Computed values

At the r2SCAN+rVV10 level, Li₂Mn₂PN [P4mm, tetragonal] shows a volumetric mass density of 3.61 g/cm3, an E_compound − E_competing phases of 144 meV per atom and a cohesion energy of 3.66 eV atom⁻¹.
According to optB86b-vdW, 2H-niobium(IV) sulfide [P6₃/mmc, hexagonal] has a volumetric mass density of 4.59 g/cm3 and a total DOS at the Fermi energy of 0.92 per eV per atom. Experimentally, it has a density of 4.41 g/cm³ (hexagonal).
According to DFT-r2SCAN, PtCd₂Zn₂ [Pn3̄m, cubic] has a volumetric mass density of 8.48 g/cm3, an E_compound − E_competing phases of 99 meV per atom, a cohesion energy of 2.38 eV atom⁻¹ and a total DOS at the Fermi energy of 0.19 per eV per atom.
At the r2SCAN+D4 level, Ti2MoSbTe6 [P-3m1] shows a volumetric mass density of 6.43 g/cm3, an E_compound − E_competing phases of 42 meV per atom and a total DOS at the Fermi energy of 0.32 per eV per atom.
At the DFT-PBE level, Li₈Cu₃Sb₄ [P4̄3m, cubic] shows a volumetric mass density of 4.83 g/cm3, an E_compound − E_competing phases of 26 meV per atom, a cohesion energy of 2.72 eV atom⁻¹ and a total DOS at the Fermi energy of 0.18 per eV per atom.
According to DFT-r2SCAN, Lu₄Pt₇As₆ [Im3̄m, cubic] has a volumetric mass density of 13.72 g/cm3, a cohesion energy of 5.22 eV atom⁻¹ and a total DOS at the Fermi energy of 0.796 per eV per atom.
According to r2SCAN+U, MnUF₆ [Fm3̄m, cubic] has a volumetric mass density of 4.27 g/cm3.
According to r2SCAN+U+rVV10, cubic spinel monocalcium ferrite has a volumetric mass density of 4.23 g/cm3. Measurements on CaFe2O4 (Pnma) find a density of 4.81 g/cm³.
According to r2SCAN+rVV10, BiCuP₂Se₆ [R3̄, rhombohedral] has a volumetric mass density of 5.33 g/cm3, an E_compound − E_competing phases of 5 meV per atom and a cohesion energy of 3.22 eV atom⁻¹.
At the DFT-PBE level, FeCoP [P4/nmm, tetragonal] shows a volumetric mass density of 7.25 g/cm3, an E_compound − E_competing phases of 59 meV per atom, a cohesion energy of 4.97 eV atom⁻¹ and a total DOS at the Fermi energy of 0.24 per eV per atom.
According to r2SCAN+U, MoO(PO₄) [P4/n, tetragonal] has a volumetric mass density of 4.18 g/cm3 and an E_compound − E_competing phases of -25 meV per atom. As measured, it has a density of 4.19 g/cm³ (single crystal, X-ray density, X-ray diffraction).
According to DFT-r2SCAN, barite-type CaSO4 [Pnma] has a volumetric mass density of 3.20 g/cm3, an E_compound − E_competing phases of 44 meV per atom and a cohesion energy of 5.08 eV atom⁻¹. In the lab, CaSO4 (Cmcm) shows a cohesive energy of 2887.8 kJ/mol (298 K, enthalpy of atomisation at 298.15 K). In the lab, CaSO4 (orthorhombic, Cmcm) shows a density of 2.96 g/cm³ (298 K).
According to DFT-PBE, pyrite-type CdS₂ has a volumetric mass density of 4.47 g/cm3, an E_compound − E_competing phases of 99 meV per atom and a cohesion energy of 2.63 eV atom⁻¹.
At the DFT-r2SCAN level, BaEuZn2Si2 [P-3m1] shows a volumetric mass density of 5.41 g/cm3, an E_compound − E_competing phases of 3 meV per atom, a cohesion energy of 3.27 eV atom⁻¹ and a total DOS at the Fermi energy of 0.42 per eV per atom.
At the DFT-r2SCAN level, TiW₄C₅ [R3m, rhombohedral] shows a volumetric mass density of 13.67 g/cm3, an E_compound − E_competing phases of 45 meV per atom, a cohesion energy of 7.77 eV atom⁻¹ and a total DOS at the Fermi energy of 0.20 per eV per atom.
According to DFT-PBE, vacancy-ordered double perovskite caesium zirconium chloride has a volumetric mass density of 3.03 g/cm3, an E_compound − E_competing phases of -132 meV per atom and a cohesion energy of 3.86 eV atom⁻¹. Measurements on it find a density of 3.33 g/cm³ (cubic).
According to r2SCAN+rVV10, Eu₃AsI₃ [I4₁32, cubic] has a volumetric mass density of 5.94 g/cm3, an E_compound − E_competing phases of -22 meV per atom, a cohesion energy of 3.86 eV atom⁻¹ and a total DOS at the Fermi energy of 0.18 per eV per atom.
At the DFT-PBE level, vanadium difluoride [P4₂/mnm, tetragonal] shows a volumetric mass density of 3.87 g/cm3 and a cohesion energy of 5.02 eV atom⁻¹. In the lab, it shows a density of 3.96 g/cm³ (293 K).
According to DFT-r2SCAN, NiMnO(SO₄) [Imma, orthorhombic] has a volumetric mass density of 4.07 g/cm3, an E_compound − E_competing phases of 118 meV per atom and a cohesion energy of 4.62 eV atom⁻¹.
According to DFT-r2SCAN, CsMo₃Se₃ [P6₃/m, hexagonal] has a volumetric mass density of 5.92 g/cm3 and a cohesion energy of 4.47 eV atom⁻¹. Measurements on it find a density of 6.15 g/cm³ (X-ray density).
According to DFT-PBE, Ni₂Mn₅O₁₂ [P1̄, triclinic] has a volumetric mass density of 5.07 g/cm3.
According to r2SCAN+U, AlCrTaO₆ [P4₂nm, tetragonal] has a volumetric mass density of 6.56 g/cm3.
At the r2SCAN+U level, LiNiVF₇ [C222₁, orthorhombic] shows a volumetric mass density of 3.77 g/cm3 and an E_compound − E_competing phases of 38 meV per atom.
According to r2SCAN+rVV10, Ca₂ThI₆ [P2₁/m, monoclinic] has a volumetric mass density of 5.06 g/cm3, an E_compound − E_competing phases of 31 meV per atom and a cohesion energy of 3.78 eV atom⁻¹.